Within r²SCAN, trigonal Hf<sub>4</sub>Ti<sub>2</sub>TlPbB<sub>10</sub> (space group P3m1) is found to have a formation energy of -0.87 eV per atom.
Within r²SCAN, trigonal ytterbium carbide (Yb<sub>2</sub>C) (space group P-3m1) is found to have a formation energy of -0.11 eV per atom.
cubic titanium vanadium oxide (TiV<sub>4</sub>O<sub>12</sub>) (space group P2<sub>1</sub>3) was studied in r²SCAN, where its shear modulus equals 31 GPa and its Young's modulus equals 80 GPa.
hexagonal intermetallic Li<sub>2</sub>ThPt<sub>3</sub> (space group P6/mmm) was studied in r²SCAN, where its shear modulus equals 59 GPa and its Young's modulus equals 154 GPa.
cubic ordered Hg<sub>0.125</sub>Cd<sub>0.875</sub>Te (space group F-43m) was studied in HSE06, where its theoretical band gap equals 1.27 eV.
cubic intermetallic HfNi<sub>2</sub>Cd<sub>3</sub> (space group Fd-3m) was studied in r²SCAN, where its volume equals 17.1 Å³ per atom.
Within r²SCAN, orthorhombic KCoB<sub>3</sub>O<sub>6</sub> (space group C222<sub>1</sub>) is found to have a formation energy of -2.23 eV per atom.
cubic Na<sub>3</sub>Dy<sub>4</sub>Cu<sub>24</sub>AuO<sub>32</sub> (space group Im-3) was studied in r²SCAN+U, where its volume equals 10.7 Å³ per atom.
Within derived from HSE06, and from the study of doping limits (r²SCAN, against HSE06's band edges), monoclinic cesium sodium magnesium germanide (Cs<sub>13</sub>NaMgGe<sub>16</sub>) (space group P2<sub>1</sub>/c) is found to have a span between the two doping limits of 0.28 eV.
Within r²SCAN, rhombohedral barium phosphide (Ba<sub>2</sub>P) (space group R-3m) is found to have a bulk modulus of 13 GPa.
cubic calcium niobium carbide (Ca<sub>6</sub>Nb<sub>21</sub>C<sub>26</sub>) (space group Fm-3m) was studied in r²SCAN, where its bulk modulus equals 238 GPa.
Within the study of doping limits (r²SCAN, against HSE06's band edges), monoclinic barium tantalum nitride (Ba<sub>2</sub>TaN<sub>3</sub>) (space group C2/c) is found to have a n-type doping limit below the conduction-band bottom of -0.38 eV.